Calculated properties

formula; space group; method; formation enthalpy [eV atom⁻¹]
Ir3Ge; I4/mcm; rSCAN; -0.11
SrCaMgPBi; Cmc21; r²SCAN+D3(BJ)-ATM+SOC; -1.09
Hg2Ge2P3As; #5; r²SCAN+rVV10; 0.00
Al2In2N2PAs; #8; DFT-HSE06; -0.26
LiNbOsGe; F-43m; DFT-r2SCAN; -0.43
gold aluminum sulfide (AuAlS2); #13; WC; -0.71
InGa3As2Sb2; #38; AM05; -0.18
NaCu2PSe4; #121; r²SCAN+D3(BJ); -0.41